Simulation summary

[r2SCAN] Sr2Au4Zn3Si in P-4m2, tetragonal: calculated band gap Eg = 0.00 eV
[r2SCAN] ZrAuGe2 in P4/nmm, tetragonal: real dielectric function ε1(633 nm) = -2.7, imaginary part of the dielectric function at 633 nm = 27
[r2SCAN+rVV10] Cs2Te in Pnma, orthorhombic: elastic constant C44 = 5.1 GPa, elastic constant C55 = 6.7 GPa, elastic constant C66 = 6.6 GPa
[r2SCAN] RhPd2PtSn2 in Pmc2_1, orthorhombic (remark: metallic, and in good metals electrons carry most of the heat): bulk modulus divided by modulus of rigidity = 3.72, vl = 4.19 km s⁻¹, vt = 1.86 km s⁻¹, mean acoustic wave velocity = 2.10 km s⁻¹, TD = 245 K, minimum lattice thermal conductivity = 0.68 W/m·K
[r2SCAN+U] KMo2O2(PO4)(P2O7) in C2/c: Weiss temperature θW = 1.8 K
[r2SCAN] Mg2RhH5 in P4/nmm, tetragonal: average atomic basin volume of magnesium from Bader analysis = 5.8 Å^3, average atomic basin volume of rhodium from Bader analysis = 22.6 Å^3, average atomic basin volume of hydrogen from Bader analysis = 7.4 Å^3
[r2SCAN] MnFe4Al3 in P4/mmm, tetragonal: principal component of the electric field gradient at the manganese site = -1.48 ×10²¹ V/m², Mn quadrupolar asymmetry parameter ηQ = 0.00, abs(CQ) for Mn = 11.8 MHz, position of the highest-frequency peak in the manganese NQR spectrum = 3.53 MHz
[r2SCAN] La3Au4Ga7 in C2/m, monoclinic: colour parameter L* = 83, CIELAB a* (+ red, − green) = 1, yellowness (b*) = 5, C* (CIELAB color) = 5
[r2SCAN+U] Ag3Cr(PO4)2 in C2/m, monoclinic: cell volume per atom = 11.9 A^3/atom
[r2SCAN+U] GaCrWO6 in P4_2nm, tetragonal: cell volume per atom = 10.4 A^3/atom
[r2SCAN] SrLa8Co4 in I4/m: net spin moment = 0.00 μB/atom
[r2SCAN] Ag2MnGeS4 in Pna2_1, orthorhombic: electron effective mass = 0.31 m0
[r2SCAN+U] HgNiCoF6 in P-31c, trigonal: Weiss temperature θW = -6.1 K
[r2SCAN] PtCuZn3 in C2/c (remark: metallic, and in good metals electrons carry most of the heat): bulk modulus divided by modulus of rigidity = 3.50, vl = 4.28 km s⁻¹, vt = 1.95 km s⁻¹, mean acoustic wave velocity = 2.19 km s⁻¹, TD = 274 K, minimum lattice thermal conductivity = 0.80 W/m·K
[r2SCAN+rVV10] KLi2Np3S8 in R3m: shortest Li–S bond length = 2.41 Å, shortest Np–S bond length = 2.62 Å, shortest K–S bond length = 2.83 Å
[r2SCAN+rVV10] CsLiCaCl4 in P2_1/m, monoclinic: electron effective mass along the b axis = 0.46 m0, [101]-direction electron mass = 0.49 m0, me* at 21° from a = 0.74 m0